* SbGaSe2Te, 2D slab: MS2 (remark: doubtful) ionization potential (IP) 4.44 eV
* WMoS2Te2, sheet: LDA ionization potential (IP) 5.34 eV
* cobalt chloride, 2D slab, uniaxial ε = -1.5% along the shortest lattice translation: HSE03 ionization potential (IP) 7.64 eV
* stannous sulfate, 2D slab, ε_biax = -1% in plane: PBE ionization potential (IP) 8.04 eV
* MgSn5O6, 2D slab: PBE0@PBE (remark: doubtful) ionization potential (IP) 6.05 eV
* W2Se3S, 2D slab, ε_biax = +2% in plane: PBEsol (remark: doubtful) ionization potential (IP) 5.51 eV
* HfSSe, 2D slab, ε_biax = +0.8% in plane: PW91 (remark: doubtful) ionization potential (IP) 5.96 eV
* MoS2, sheet, -0.8% uniaxial strain in its plane, at right angles to a shortest lattice vector: HSE06@PBE ionization potential (IP) 6.07 eV